PBEsol on r²SCAN geometries gives one impact of a neutral 25 eV H atom on structurally reorganized variant of NH$_2$- and NH-bearing amorphous Si$_3$N$_4$ (incident along the normal, aimed at a point 0.1 Å from the highest Si atom, on a line that passes 0.60 Å from H 0.7 Å above the top and 0.66 Å from N at the top, slab at 0 K, at the moment of the greatest force on the projectile) (remark: not checked against measurements; one trajectory, not a mean; a learned potential made the glass) a potential energy with respect to the substrate at rest and the projectile at infinite separation of 18.59 eV.

r²SCAN+rVV10 on r²SCAN geometries predicts that one impact of a neutral 50 eV Ar atom on Si$_{0.5}$Ge$_{0.5}$(100)-p(2×2) (clean, buckled dimers) (incident along the normal, aimed at a point 0.1 Å from the highest atom, which is Ge, on a line that passes 0.09 Å from Ge at the top and 1.84 Å from Ge 1.7 Å below the top, slab at 0 K, at the moment of the greatest force on the projectile) (remark: not checked against measurements; one trajectory, not a mean) has a potential energy with respect to the substrate at rest and the projectile at infinite separation of 31.20 eV.

r²SCAN predicts that one impact of a neutral 25 eV F atom on Cl-Si(100)(2×1) with one Si-Cl bond on each dimer atom (impinging along the normal, aimed 0.1 Å from the highest Si, with the line 0.75 Å from an Cl atom 1.9 Å over the top and 0.10 Å from an Si atom in the top level, surface at 0 K, at maximum projectile force) (remark: not checked against measurements; one trajectory, not a mean) has a potential energy with respect to the substrate at rest and the projectile at infinite separation of 9.50 eV.